First-principles data

Task: estimate the optB88-vdW//rev-vdW-DF2 result for the reaction Ir(acac)3* + O* → Ir(acac)2* + CH3C(O)2CHC(CH3)O* on Ir(111) (acac: acetylacetonate) (remark: the same calculation in rev-vdW-DF2 missed its lab check; the path may rise further; the barrier may be far too high, as the path may not begin at the reactant's lowest pose; only an estimate, as no saddle converged).
Answer: E_TS − E_IS, with the reactants adsorbed separately as the initial state 1.70 eV

Task: estimate the r2SCAN result for a Zn atom (bonded to 4 O; 3.30 Å from the defect) at interstitial H (charge -1; as a hydroxyl; nearest metals Zn at 2.4 Å, Zn at 2.4 Å, Zn at 2.6 Å, Zn at 2.6 Å and Zn at 3.3 Å) in amorphous gallium zinc oxide with an atomic Ga:Zn ratio of 1:5 (remark: such values missed their lab check; a learned potential made the glass; it may ionize in a larger cell; metals trap two of the electrons, and in HSE06 such forms are almost never as stable as charge +1; includes a lasting rearrangement of the glass).
Answer: C_Q(⁶⁷Zn) 24.1 MHz and quadrupole asymmetry parameter η 0.26

Task: estimate the r2SCAN ΔSCF on HSE06 geometries result for an O atom (bonded to 3 Al at 1.71 to 1.87 Å; 2.9 Å from the defect's centre; 5.1 Å into the amorphous Al2O3 from the interface at the Ga face (0001) of Al0.25Ga0.75N) at an O vacancy (charge +2; 4.8 Å into the amorphous Al2O3 from the interface at the Ga face (0001) of Al0.25Ga0.75N) in a stack of Al2O3 on Al0.25Ga0.75N(0001) (remark: atoms' shifts narrowly missed their lab check; one small model of the interface; the glass has partly ordered; includes a wider rearrangement of the stack).
Answer: change in the same atom's O 1s binding energy on introducing the defect 1.45 eV

Task: estimate the PBEsol (partly with r2SCAN force constants) + T-matrix and Boltzmann transport result for O incorporated on the N sublattice (O_N) in wurtzite indium nitride (P63mc) (defects of charge +1, no scattering by free electrons or holes, mean over crystal directions) (remark: the same calculation in r2SCAN missed its lab check on dopants that give free carriers; the defect's scattering is probably a little low; the host's gap nearly or wholly closes in this functional).
Answer: defect concentration n_d that lowers κ_L by 10% at 300 K 5.2e+19 cm⁻³ and defect concentration n_d that lowers κ_L by 50% at 300 K 7.8e+20 cm⁻³

Q: What does PBEsol give for an ordered alloy with P on 1 of 8 N sites in aluminum nitride (P63mc) (wurtzite-type, uncharged Al8N7P cell in space group P3m1, [0001] tensile loading with all other stresses relaxed to zero)?
A: The σ_true at 1% tensile strain is 2.79 GPa, the σ_true at 2.5% tensile strain is 7.05 GPa, the σ_true at 5% tensile strain is 14.1 GPa, the σ_true at 7.5% tensile strain is 20.7 GPa, the σ_true at 10% tensile strain is 26.4 GPa and the σ_true at 12% tensile strain is 29.3 GPa.

Task: estimate the ωB97M-V/SMD//B3LYP-D4 with no outer waters result for aqueous-phase [In(C2H7NO)(OH)(H2O)3]2+ (distorted octahedral, singlet, ligand bound by 1 alcohol OH and 1 amine N, protonated at coordinated alcohol O; ligand, in any protonation state: ethanolamine).
Answer: orbital energy of the HOMO -10.947 eV, energy of the lowest unoccupied molecular orbital (which may be diffuse) 0.039 eV, gas-to-solution transfer energy (continuum solvent model) -947.6 kJ/mol and dipole moment in the center-of-mass frame 11.38 D

Q: What does r2SCAN-D4//ωB97X-D3(BJ) give for the gas-phase dissociative electron attachment e⁻ + Mo(O)MeCl → MoOCl + CH3⁻ (remark: not checked against measurements)?
A: The 0 K thermochemical limit for the reaction is 2.79 eV.

Task: estimate the r2SCAN result for a Zn atom (bonded to 4 O; 2.39 Å from the defect) at interstitial H (charge +1; as a hydroxyl; nearest metals Zn at 2.4 Å, Zn at 2.4 Å, In at 2.5 Å, Zn at 2.8 Å and In at 2.9 Å) in a-InGaZnO (In:Ga:Zn = 5:1:6) (remark: not checked against measurements; a learned potential made the glass; without the cell's charged background, about 0.2 eV higher per unit of positive charge; with the core hole its sign may differ).
Answer: initial-state chemical shift of the Zn 1s binding energy from its mean in the defect-free film -0.13 eV and change in the atom's initial-state Zn 1s binding energy on introducing the defect -0.02 eV

Task: estimate the r2SCAN+rVV10 result for tBuOH adsorbed on hydroxylated anatase TiO2(001), with 4.7 terminal OH per nm² (undissociated, 0.78 molecules/nm²) (remark: the real surface's reconstruction is left out).
Answer: shortest O-H···O hydrogen bond length, from surface H to acceptor O 1.48 angstrom, largest-magnitude change in O-H bond length on adsorption (signed) 0.020 angstrom and largest-magnitude change in C-O bond length on adsorption (signed) 0.019 angstrom

Q: What does r2SCAN ΔSCF on r2SCAN+rVV10 geometries give for a C atom (bonded to 2 H, O and C) of intact adsorbed EtOH on pristine am-InGaZnO4 surface (at a coverage of 0.86/nm²) (remark: its lab check passed, but had no case like this; one small patch, and a learned potential made the glass)?
A: The BE(C 1s) relative to E_vac of the surface prior to adsorption (single-line experimental calibration) is 292.70 eV.

Task: estimate the LAK + Landauer transport result for hcp Ru asymmetric 70° GB (10 -6 -4 1)/(8 -6 -2 -9) with interstitial S (76 sites prescreened with a machine-learned potential, this one at rank 3 from the most stable, 0.99 solute atoms per square nanometre) (remark: the same calculation in r2SCAN missed its lab check on pure metals' clean boundaries).
Answer: ΔRA relative to the clean boundary 0.028 fΩ m², area-specific resistance 0.793 fΩ m², mean reflection coefficient for electrons arriving from the (10 -6 -4 1) grain 52.8 %, mean reflection coefficient for electrons arriving from the (8 -6 -2 -9) grain 58.4 % and ballistic Landauer conductance per unit area 0.7013 ×10¹⁵ S/m²

Task: estimate the rev-vdW-DF2//r2SCAN+rVV10 result for trihydrido(trimethylamine)aluminium adsorbed on amorphous SiO2 with a methylated surface, used as a model of SiOCH, having 2.8 Si-CH3 and 1.4 OH per square nanometer (1.45 nm² periodic slab model) (remark: not checked against measurements; one patch of a glass that a learned potential made; the slab may have a lower form).
Answer: non-dissociative adsorption energy (negative if bound) -0.75 eV

Task: estimate the r2SCAN on r2SCAN+rVV10 geometries result for a surface Ti atom (bonded to 8 Si, and to Br of the adsorbate; 0.1 Å above the adsorbate-free surface's top heavy atom) beside reacted HBr (split into Br (on Ti) and H (on Si and Ti)) on bare C54-TiSi2(001) (coverage 0.64 per nm²) (remark: the thin slab distorts; the surface is metastable, as it has a lower form; other products may be lower).
Answer: net Bader charge of the titanium atom in the ground state 1.35 e and Ti Bader charge (core-hole state, incl. hole charge) 0.94 e

Q: What does ωB97X-D3(BJ) give for gaseous P4 (name: tetraphosphorus)?
A: The ZPE is 0.189 eV.

Q: What does r2SCAN ΔSCF give for F on O's site next to F on O's site in Si2N2O (Cmc21) (charge 0, atom: Si with 1 F at 1.75 Å, 3 N at 1.78 to 1.99 Å and 1 Si at 2.45 Å, 1.2 Å from the defect) (remark: such values missed their lab check; the frozen core may make Si's shifts 10 to 20% too large)?
A: The ΔBE(Si 2p) vs. defect-free bulk is -0.54 eV, the initial-state term of ΔE_B(Si 2p) (defective minus perfect crystal) is -0.02 eV and the final-state contribution to the Si 2p core-level shift relative to the perfect crystal is -0.52 eV.

Q: What does PBE0-D3(BJ)//ωB97X-D3(BJ) give for the reaction VS2(g) → VS(g) + S(g) (remark: not checked against measurements)?
A: The BDE at 0 K is 3.83 eV.

Q: What does transition-state theory on ωB97M-V//r2SCAN+rVV10 give for the reaction Ge-H* + AlMe3 → Ge-AlMe2* + CH4 (ligand exchange on a hydrogen-ended surface) on 2×1-reconstructed Ge(100) with each dimer atom terminated by one H (1.28 nm² simulation cell) (remark: not checked against measurements)?
A: The log₁₀ of the first-order rate constant for reaction from the adsorbed state, in s⁻¹, at 300 °C is 3.1 and the log₁₀ of the first-order rate constant for reaction from the adsorbed state, in s⁻¹, at 400 °C is 4.6.

Q: What does r2SCAN give for the In-Zn pair (In on Ag's site and Zn on Ag's site) in silver (Fm-3m) (supercell of 108 sites, pair distance 5.03 Å, ideal sites 5.03 Å apart, 2 shared host neighbours)?
A: The nearest Zn–Ag separation is 2.86 angstrom and the Zn off-site displacement is 0.01 angstrom.

Q: What does PBE0-D3(BJ)//ωB97X-D3(BJ) give for the gas-phase dissociative electron attachment e⁻ + Ta(OMe)2 → Ta(OMe) + OCH3⁻ (remark: not checked against measurements; a ground state's spin is unsure)?
A: The 0 K thermochemical limit for the reaction is 3.88 eV.

Q: What does r2SCAN+rVV10 give for a cluster of 4 Ti atoms on the clean W termination of WC(0001) (most stable 3D or vertical isomer) (remark: the program warned about an electronic state)?
A: The minimum intra-cluster Ti-Ti bond length is 2.73 angstrom, the d_min(W_surf) is 2.72 angstrom, the Bader net charge on the supported cluster (positive = electron-deficient) is 1.97 e, the Hirshfeld net spin population N↑ − N↓ of the cluster is 5.3 μB and the cluster adhesion energy referenced to the unrelaxed gas-phase cluster in its supported shape (positive means bound) is 10.84 eV.

Task: estimate the HSE06-D3(BJ)//r2SCAN+rVV10 result for the etch step (*Si)(*SiF)2SiF + F(g) → (*SiF)2SiF2 + *Si• (F• breaking the Si-Si back bond) on Si(110) covered by 1 ML F (one per top Si atom) (in-plane supercell area: 1.25 nm2) (remark: not checked against measurements).
Answer: reaction energy from the separated reactants to the product -3.32 eV

Task: estimate the CCSD(T)//ωB97X-D3(BJ) result for the gas-phase dissociative ionization e⁻ + GaEt3 → GaEt2⁺ + C2H5 + 2 e⁻ (remark: not checked against measurements).
Answer: 0 K thermochemical limit for the reaction 8.88 eV

Q: What does r2SCAN give for the O2 interstitial in amorphous In-Ga oxide with a cation ratio of In:Ga = 3:1 (charge -1, as a superoxide ion, with O bonded to In at 2.39 Å, In at 2.43 Å, and O bonded to In at 2.38 Å, In at 2.40 Å) (remark: a learned potential made the glass)?
A: The r(O–O) is 1.324 angstrom, the highest harmonic vibrational frequency of the defect atoms (host fixed) is 1163 cm-1 and the mean Bader charge on those oxygen atoms is -0.41 e.

Task: estimate the transition-state theory on optB88-vdW//r2SCAN+rVV10 result for the reaction N-H* + Ru(C6H6)(chd) → N-Ru(C6H6)(chd·H)* (Ru(C6H6)(chd) = (benzene)(1,3-cyclohexadiene)ruthenium) at a full inhibitor layer of acetic acid (bound by AcOH + NH2* → C2H3O2* + NH3; 4.3 per nm²), less one molecule per cell, on a-Si3N4 surface bearing 4.3 NH2 groups and 4.3 NH groups per nm² (1.16 nm² supercell, gas pressure 10 Pa) (remark: not checked against measurements; a spectator ligand has slipped on or left its metal; its edge-sharing tetrahedra may be unusually reactive; one patch of a glass that a learned potential made; the product can fall back, so it assumes a further step that takes 1 s; the slab has a lower form; with estimated vibrations).
Answer: common logarithm of the net per-site reaction rate in s⁻¹ at 150 °C, competition from other reactions ignored -16.8, common logarithm of the net per-site reaction rate in s⁻¹ at 250 °C, competition from other reactions ignored -16.5 and common logarithm of the net per-site reaction rate in s⁻¹ at 350 °C, competition from other reactions ignored -16.3

Q: What does harmonic transition-state theory on RPBE//rev-vdW-DF2 give for the reaction CH2CNCH2* → CH2NCCH* + H* on Ni/Si-terminated NiSi(111) (remark: the surface itself rearranges)?
A: The log10 of the rate constant of the forward reaction in s⁻¹ at 200 °C is 3.7, the log10 of the rate constant of the forward reaction in s⁻¹ at 300 °C is 5.4 and the log10 of the rate constant of the forward reaction in s⁻¹ at 400 °C is 6.6.

Q: What does optB86b-vdW give for a vertical stack of monolayer MoS2 (top) and polar monolayer CuGaP2Se6 (bottom) ((2×2)/(1×1) supercell, lattice mismatch taken up by the polar layer, its dipole and Cu side facing MoS2) (remark: not checked against measurements)?
A: The VBM relative to the vacuum level above is -5.655 eV and the conduction band minimum relative to the top vacuum level is -4.675 eV.

Q: What does HSE06 give for W incorporated on the Li sublattice (W_Li) in LiNbO3-type lithium tantalate (remark: a further charge may be stable)?
A: The highest stable defect charge state is 5 e and the lowest stable defect charge state is -1 e.

Q: What does RPBE//rev-vdW-DF2 give for the reaction MoO2I2(g) + CH3OH(g) → Mo(s) + HCHO(g) + O2(g) + 2 HI(g) (remark: this method missed its lab check, putting depositions too far uphill)?
A: The reaction energy without zero-point or thermal corrections is 6.63 eV, the free energy of reaction, ΔG_r, at 200 °C and a partial pressure of 1 bar for each gas is 5.06 eV, the free energy of reaction, ΔG_r, at 300 °C and a partial pressure of 1 bar for each gas is 4.80 eV and the free energy of reaction, ΔG_r, at 400 °C and a partial pressure of 1 bar for each gas is 4.54 eV.

Task: estimate the rev-vdW-DF2 result for the reaction WH(Cp)* → W(Cp)* + H* on W(110) (remark: this method missed its lab check).
Answer: E_TS − E_IS, with the adsorbed reactant as initial state 0.52 eV

Q: What does B2GP-PLYP-D3(BJ)//ωB97X-D3(BJ) give for the gas-phase dissociative electron attachment e⁻ + SnMe2(SiH3) → SnMe2⁻ + SiH3 (remark: not checked against measurements)?
A: The 0 K thermochemical limit for the reaction is 0.91 eV.

Task: estimate the HSE06 result for C_O with added F near the a-Al2O3/a-InGaZnO4 interface (2.8 Å deep in a-InGaZnO4, measured from interface 1) (remark: one site in one model; includes a wider rearrangement of the stack; an unsure charge correction; this method missed its lab check).
Answer: (+4/+3) charge transition level above the a-InGaZnO4 VBM 1.19 eV

Q: What does rev-vdW-DF2 give for the CH3NCH adsorbate on the Co/Si-terminated CoSi2(110) facet?
A: The sum of net atomic Bader charges over the adsorbate is -1.00 e, the work function change upon adsorption at one adsorbate per 1.21 nm² is -0.70 eV and the highest harmonic vibrational frequency of the adsorbate is 3037 cm-1.